Simulation summary

At the r2SCAN level, a Sc<sub>3</sub>AgGa<sub>2</sub>(01-14) slab (space group P-3m1, no. 164) shows a surface energy γ of 1.29 J m-2. According to a calculation of the electrons' pair interaction (RPA screening on LDA's bands, with Morel-Anderson retardation), Sc<sub>3</sub>Se<sub>2</sub>S<sub>2</sub> (space group C2/m, no. 12) has a Coulomb pseudopotential μ* for a phonon energy of 25 meV of 0.10. At the HSE06 with spin-orbit coupling where it matters, averaged at 300 K, over all directions level, Cd<sub>2</sub>ZnO<sub>3</sub> (space group Imm2, no. 44) shows an avg. m<sub>h</sub>* at the HSE06 level of 1.68 mₑ. At the r2SCAN+rVV10 level, scheelite-type SrMoO<sub>4</sub> shows a modulus of rigidity of 37 GPa and a modulus of elasticity in tension of 96 GPa. In the lab, it shows a shear modulus of 33.4 GPa (Hill average from single-crystal elastic constants, ultrasonic pulse) and a Young's modulus of 87 GPa. At the r2SCAN, with independent particles level, MnPd<sub>4</sub> (space group I4/m, no. 87) shows an extinction coefficient κ of the film at a wavelength of 193 nm of 1.62, a real part of the film's complex refractive index at 193 nm of 0.95 and a thickness needed to block 193 nm light to OD 3 of 70 nm. According to Boltzmann equation in r2SCAN, with Ge's mass set to 47.9, Ca2Ge3O8 (space group C2/m) (temperature: 300, mass of: Ge, mass: 47.9) has an average lattice thermal conductivity at 300 K (BTE, r2SCAN) with the atomic mass of one element changed of 7.90 W/(m·K), a phonon thermal conductivity κ<sub>ph</sub> in the highest-κ direction at 300 K, from the Boltzmann equation with r2SCAN and a modified mass for one element of 10.49 W/(m·K), a r2SCAN BTE phonon thermal conductivity κ<sub>ph</sub> in the direction of poorest heat conduction at 300 K, with one element assigned a different mass of 6.27 W/(m·K), a κ<sub>L</sub>,max/κ<sub>L</sub>,min at 300 K (r²SCAN, BTE, mass of one element modified) of 1.67, a mean phonon thermal conductivity of the isotopically pure crystal at 300 K from the Boltzmann transport equation in r2SCAN, with the mass of one element altered of 7.96 W/(m·K) and a mean relative phonon linewidth at 300 K (BTE, r2SCAN, one element's mass changed) of 2.42 %. At the r2SCAN+rVV10 level, the (312) surface of KInSe2 (space group I-42d) shows a surface energy γ of 0.48 J m-2. At the r2SCAN level, NbNi<sub>5</sub>Cu<sub>2</sub> (space group I4/mmm, no. 139) shows a net magnetic moment μ of 0.00 μB/atom. According to r2SCAN, Sr<sub>2</sub>La<sub>2</sub>O<sub>5</sub> (space group Cmce, no. 64) has a mass per unit volume of 6.17 g/cm^3, a formation energy ΔE<sub>cp</sub> relative to the most competing phases of 60 meV atom⁻¹ and a cohesive energy of the solid of 6.16 eV per atom. At the phonons alone in r2SCAN, at 300 K level, Li<sub>3</sub>PdH<sub>2</sub> (space group P-3m1, no. 164) shows an electron MFP at 300 K from r²SCAN of 38.3 nm. According to PBEsol, an ordered Zr<sub>0.75</sub>Ti<sub>0.25</sub>N(01-18) slab (space group R-3m, no. 166) has a work function Φ of 2.48 eV. According to r2SCAN with independent particles and G0W0's gap, where absorption reaches 1 per μm, Al2Si2O7 (space group C2/c) (gap: G0W0, wavelength: 308, thickness: 500) (remark: 0.41 eV above the gap) has a photon energy at α = 1 × 10⁴ cm⁻¹ of 9.26 eV. According to r2SCAN+rVV10, Si<sub>2</sub>BP (space group I-42d, no. 122) has a largest eigenvalue of κ<sub>lat</sub> (r2SCAN, phonon BTE, T = 300 K) of 165.25 W/(m·K). At the r2SCAN level, CdHfO<sub>3</sub> (space group Pnma, no. 62) shows a mass per unit volume of 9.05 g/cm^3, a formation energy ΔE<sub>cp</sub> relative to the most competing phases of 18 meV atom⁻¹ and a cohesive energy of the solid of 5.96 eV per atom. According to HSEsol, of the electrons alone, at long wavelengths, mercury beryllium telluride (HgBeTe2) (space group I-42d) has an optical birefringence of 0.126 and a refractive index n of 2.974. At the HSE06 level, Cu<sub>2</sub>ZnGeTe<sub>2</sub>S<sub>2</sub> (space group C2, no. 5) shows a largest principal value of the lattice thermal conductivity tensor at 300 K (HSE06, phonon BTE) of 5.54 W/(m·K). At the Boltzmann equation in r2SCAN level, Y<sub>3</sub>RuO<sub>6</sub> (space group R-3, no. 148) shows an off-diagonal share of the lattice thermal conductivity at 300 K from r2SCAN Boltzmann transport of 6.22 % and a mean relative phonon linewidth at 300 K (r2SCAN) of 1.7 %. At the PBEsol, from the optical spectrum level, Sc<sub>3</sub>SbSe<sub>2</sub> (space group C2/c, no. 15) (wavelength: 633, thickness: 10) shows a Drude plasma energy ħω_p of 3.83 eV. According to r2SCAN, a Hf<sub>9</sub>Re<sub>4</sub>As(21-30) slab (space group P6<sub>3</sub>/mmc, no. 194) has a work function Φ of 3.36 eV. According to r2SCAN, Mg7Au2Sn (space group R-3m) has a ΔH<sub>f</sub> of -0.25 eV per atom. At the BSE on r2SCAN level, Sr6N3Cl2F (space group P-3m1) shows a linear dichroism at the Cl 1s absorption edge of 0.08 Mb and a BSE depth of the lowest-energy Cl K-edge XAS peak below the CBM of -1.7 eV. According to r2SCAN+rVV10, a PbLa<sub>2</sub>Te<sub>4</sub>(100) slab (space group C2/m, no. 12) has a VBM depth below vacuum of 5.03 eV. According to r2SCAN, at 300 K with vibrations, Sc3AlSi2 (space group Immm) has a vibrationally corrected r²SCAN volume at 300 K of 18.98 Å³ per atom. At the r2SCAN+rVV10 level, a Sb<sub>2</sub>OSe<sub>2</sub>(001) slab (space group P4/nmm, no. 129) shows a work function Φ of 4.47 eV. At the the Bethe-Salpeter equation for an X-ray absorption spectrum (on r2SCAN's bands) level, BiBO<sub>3</sub> (space group P2<sub>1</sub>/c, no. 14) (element: O, site: O3) (remark: at one of O's 3 sites) shows a BSE absorption cross-section at the first O K-edge peak of 1.61 Mb. According to r2SCANh, calcite LuBO<sub>3</sub> has a low-frequency dielectric constant of 11.3. At the r2SCAN, for the best-conducting or the mean polarisation level, h-W<sub>2</sub>N<sub>3</sub> (remark: above a zero of ε1 at 1.02 eV that is too damped to count) shows a lowest plasmon energy (best-conducting or mean polarization) of 16.06 eV. At the the Bethe-Salpeter equation (on r2SCAN's bands) level, pseudowollastonite-type SrGeO<sub>3</sub> shows a BSE binding energy of the lowest singlet exciton of 0.844 eV, a singlet–triplet exchange splitting of the lowest exciton of 251.3 meV, an energy spacing from the lowest singlet exciton (S<sub>1</sub>) to the first nondark one of 69 meV and an energy of the first bright exciton relative to the lowest singlet exciton of 230 meV. At the r2SCAN level, AgHg<sub>2</sub>AlS<sub>4</sub> (space group I-42m, no. 121) shows a ΔH<sub>f</sub> of -0.56 eV per atom. According to r2SCAN, inverse spinel MgIn<sub>2</sub>O<sub>4</sub> (space group Imma, no. 74) has a cell volume per atom of 12.5 Å³ per atom. According to r2SCAN, SrTaN<sub>2</sub> (space group R-3m, no. 166) has a ΔH<sub>f</sub> of -1.21 eV per atom. At the r2SCAN level, the (001) surface of Zn(SCN)2 (space group C2/m) (remark: perhaps lowered by a distortion) shows a surface energy γ of 0.03 J m-2.